First-principles data

180° DW on (010) in o-Hf$_{0.964}$Y$_{0.018}$Nb$_{0.018}$O$_2$ (Pca21), opposite tetragonal pattern on the two sides, polar layers in registry, local Pbca structure, one random alloy configuration, 168-site supercell | r²SCAN on r²SCAN+rVV10 geometries (remark: not checked against measurements; its three steps pass no Y) | mean barrier for the wall to move one step, held flat (with oxygen crossing the cation plane): 283 mJ/m²
the 180° domain wall on (100) in tetragonal PbTi0.833Zr0.167O3, one random arrangement of 180 sites | HSE06 on r²SCAN+rVV10 geometries (remark: not checked against measurements; the walls aren't all flat; may not be converged with the cell's length) | average Peierls-type barrier for one-step motion of a flat domain wall: 94 mJ/m²
180° wall between polar domains on the (10-10) plane of wurtzite Zn$_{0.833}$Ca$_{0.167}$O, zigzag inversion domain boundary (IDB*), single random configuration of 216 sites | r²SCAN+rVV10 (remark: not checked against measurements; the path didn't fully converge) | average Peierls-type barrier for one-step motion of a flat domain wall: 207 mJ/m²
the 180° domain wall on (10-10) in wurtzite Al0.833Mg0.083Ti0.083N, the zigzag inversion boundary IDB*, one random arrangement of 216 sites | HSE06 on r²SCAN+rVV10 geometries (remark: not checked against measurements; the path didn't fully converge) | average Peierls-type barrier for one-step motion of a flat domain wall: 379 mJ/m²
180° wall between polar domains on the (10-10) plane of wurtzite Al$_{0.574}$Zn$_{0.213}$Ti$_{0.213}$N, zigzag inversion domain boundary (IDB*), single random configuration of 216 sites | PBEsol on r²SCAN+rVV10 geometries (remark: not checked against measurements; the path didn't fully converge) | average Peierls-type barrier for one-step motion of a flat domain wall: 294 mJ/m²
180° wall between polar domains on the (10-10) plane of wurtzite Al$_{0.583}$In$_{0.417}$N, zigzag inversion domain boundary (IDB*), single random configuration of 216 sites | r²SCAN+rVV10 (remark: not checked against measurements; the path didn't fully converge) | average Peierls-type barrier for one-step motion of a flat domain wall: 526 mJ/m²